Calculations on the aqueous cleavage of the Si-Si bond of SiF-Si under the dimer of a nine-atom cage cut from Si(100) and capped with H (a cluster model of silicon) by water (+3 explicit H2O, pure H2O, direct, no adduct) with r2SCAN-D4/SMD//B3LYP-D4 (remark: this method missed its lab check; a structure keeps a stray imaginary mode; the vibrations don't confirm a saddle) yield a Gibbs energy of the first transition state relative to the separated reactants (Si-O forms, Si-Si breaks and 2 H transfers, 25 °C) of 90.5 kJ/mol.
With LC-ωPBE-D3(BJ)/SMD//B3LYP-D4, we obtain for the aqueous cleavage of the Si-Si bond of SiH-Si under the dimer of a nine-atom cage cut from Si(100) and capped with H (a cluster model of silicon) by HF (explicit solvation by 3 extra waters, 1 molar etchant, direct channel, not via an adduct) (remark: this method missed its lab check; no saddle was found, so a constrained structure stands in for it) a Gibbs energy of the first transition state relative to the separated reactants (Si-F forms, Si-Si breaks and 2 H transfers, 25 °C) of 134.9 kJ/mol.
With ωB97M-V/C-PCM//B3LYP-D4, we obtain for hydrolytic cleavage of the silicon–oxygen bond of the SiO2 model compound Si(OH)3-OSi(OH)F2 by H2O in an aqueous medium (microsolvated by 3 additional waters, in pure water, associative channel) (remark: this method missed its lab check; in ωB97M-V/SMD it lies below a neighboring minimum, so is no barrier from that side) a Gibbs energy of the first transition state relative to the separated reactants (Si-O forms and 2 H transfers, 25 °C) of 76.1 kJ/mol and a Gibbs energy of the second transition state relative to the separated reactants (Si-O breaks and H transfer, 25 °C) of 73.2 kJ/mol.
Calculations on the cleavage of the Zn–O bond of the Zn(OH)(H2O)2–OZn(OH)(H2O)2 cluster by H3PO4 in aqueous solution (model of In, Ga, Zn or Sn oxide, e.g. IGZO or ITO) (plus 3 explicit H2O, etchant conc. 1 M, route beginning with attachment of the incoming group to the metal) with LC-ωPBE-D3(BJ)/SMD//B3LYP-D4 (remark: this method missed its lab check; in ωB97M-V/SMD it lies below a neighboring minimum, so is no barrier from that side; includes the metal's uptake of water; the metal may hold too few waters; forms with a further bridge, which can be much lower, were left out) yield a Gibbs energy of the first transition state relative to the separated reactants (Zn-O forms, 25 °C) of -60.7 kJ/mol.